DFT results

At the DFT (PBEsol) level, Ru4NiAu (P4/mmm) shows an incompressibility of 267 GPa.
At the DFT (PBEsol) level, orthorhombic ordered Sc0.25Ga0.25Al0.5N (#25) shows an incompressibility of 180 GPa.
At the rVV10 level, rhombohedral AsPS6Sn2 (#146) shows an incompressibility of 26 GPa.
At the DFT (PBEsol) level, BaBe2N2 (I4/mcm) shows an incompressibility of 105 GPa.
At the DFT (PBEsol) level, tetragonal Br4Cs2Mg (#139) shows an incompressibility of 17 GPa.
At the DFT (PBEsol) level, Zr3Au6Fe2Co (C2/m) shows an incompressibility of 185 GPa.
According to hybrid DFT (HSE06), rhombohedral Ba2InMg3 (#166) has an incompressibility of 25 GPa.
According to DFT (PBEsol), monoclinic H2Rb2Se (#15) has an incompressibility of 16 GPa.
According to DFT (PBEsol), orthorhombic ordered Sn0.5Si0.5PbO4 (#65) has an incompressibility of 176 GPa.
According to PET-OMAD-S (machine-learned potential), rhombohedral As2Ba3Be3H3P (#146) has an incompressibility of 57 GPa.
At the PET-MAD-S 1.6 (machine-learned potential) level, tetragonal CdN2Pb (#122) shows an incompressibility of 103 GPa.
At the PET-MAD-S 1.6 (machine-learned potential) level, monoclinic CaP4 (#14) shows an incompressibility of 50 GPa.